Simulation summary

Calculations on the (001) face of Zr$_{2}$N (I4$_{1}$/amd, no. 141) (film 7.1 angstroms in thickness) with MS1 yield a density of states within about 0.2 eV of the Fermi level of 0.491 states/eV per atom.
Calculations on the (010) surface of TeSe (P212121) (16.4 Å film) with MVS (remark: doubtful) yield a work function of 5.16 eV.
Calculations on a sheet of Ni5GaSe2 (I4/mmm) (1 layer) with r²SCAN yield a density of states within about 0.2 eV of the Fermi level of 0.468 states/eV per atom.
With r²SCAN, we obtain for the (110) surface of FrAt (Pm-3m) (9.9 Å film) an ionization potential of 4.88 eV.
With GGA-PBEsol, we obtain for the (010) face of Ba$_{2}$SrAg (Pnma, no. 62) (film 16.6 angstroms in thickness) a work function of 2.31 eV.
With r²SCAN, we obtain for a F-on-N substitution (FN) in La$_{3}$B$_{2}$N$_{4}$ (Immm, no. 71) (1 out of 16) a substitution energy of -2.03 eV.
With r2SCAN+SOC, we obtain for TaMoSi$_{2}$C$_{4}$ (P3m1, no. 156) a density of states within about 0.4 eV of the Fermi level of 0.371 states/eV per atom.
With HSE06, we obtain for In2SbBi (I-42d) (remark: doubtful: it includes the strain energy of another functional's geometry) a formation energy of -0.15 eV/atom.
Calculations on an oxygen substitutional on sulfur in Cd3SSeTe (P63mc) (1 in 6) with HSE06 yield a calculated gap between filled and empty levels of 0.576 eV.
With r²SCAN, we obtain for a Ti-on-Sc substitution (TiSc) in ScCuZnAl (F$\bar{4}$3m, no. 216) (1 out of 8) (remark: doubtful: it includes the strain energy of another functional's geometry) a substitution energy of 0.74 eV.
With HSE06, we obtain for a neutral Zn vacancy (next to 1 Se and 3 Te) in HgZn2Se2Te (P3m1) (24-atom cell, from the pure elements) (remark: doubtful: it includes the strain energy of another functional's geometry) a formation energy of 3.22 eV.
With optB86b-vdW, we obtain for neutral Se on the Te site (SeTe) (site 1 of 3) in Pt$_{3}$SSe$_{2}$Te$_{3}$ (Cm, no. 8) (27-atom supercell) a density of states within about 0.4 eV of the Fermi level of 0.317 states/eV per atom.
With GGA-PBEsol, we obtain for Pd$_{2}$AuCu$_{2}$ (Cmcm, no. 63) a transverse speed of sound in a polycrystal of 1.868 km/s and an elastic Debye temperature of 262.2 K.
Calculations on the (101) surface of Pt2Ni3 (I4/mmm) (7.9 Å film) with r²SCAN yield a work function of 4.73 eV.
With GGA-PBEsol, we obtain for Sr$_{2}$Pd$_{2}$In$_{3}$ (C2/m, no. 12) an elastic Debye temperature of 218.9 K.
Calculations on a thin film exposing the (100) face of HfTaSi (thickness: approx. 11 Å, indexing: ordered cell, substitution: Mo for outermost Ta) with GGA-PBEsol yield a calculated band gap of 0.00 eV.
With vdW-DF, we obtain for a neutral H interstitial defect ($\mathrm{H_{i}}$) in Li$_{2}$CaHfF$_{8}$ (I$\bar{4}$, no. 82) (24-atom supercell) a net spin moment of the cell of 1 μB.
With HSE06, we obtain for Ge6SiC (R3m) a density of states within about 0.2 eV of the Fermi level of 0.054 states/eV per atom.
Calculations on a Re-on-Mg substitution (ReMg) in antifluorite Mg$_{2}$Ge (Fm$\bar{3}$m, no. 225) (1 out of 16) with r²SCAN yield a lattice constant a of 6.320 Å, a mean distance from the doped site to its 4 nearest neighbours of 2.623 Å and a change in volume per atom of -2.131 %.
Calculations on Bi substituting for Ti (3-fold site) in Ti2Mo2S7Te (P3m1) (1 in 8) with OFR2 yield a density of states within about 0.4 eV of the Fermi level of 0.321 states/eV per atom, a spin polarisation near the Fermi level of 6.44 % and a largest spin moment on one atom of 0.282 μB.
Calculations on the neutral Ga self-interstitial ($\mathrm{Ga_{i}}$) in Ba$_{2}$Pd$_{6}$GaAs (R$\bar{3}$m, no. 166) (30-atom supercell) with SOGGA yield a density of states within about 0.4 eV of the Fermi level of 0.358 states/eV per atom.
Calculations on the (110) surface of antifluorite Rb2O (Fm-3m) (14.2 Å film) with HISS yield a calculated smallest direct gap of 2.224 eV.
Calculations on the (110) face of LiGaSi (F$\bar{4}$3m, no. 216) (film 4.1 angstroms in thickness) with r2SCAN+D3(BJ)-ATM+SOC yield a work function of 3.35 eV.
With r2SCAN+rVV10, we obtain for the (10$\bar{1}$1) face of BaBi$_{2}$O$_{6}$ (P$\bar{3}$1m, no. 162) (film 3.7 angstroms in thickness) an electron affinity of 5.11 eV.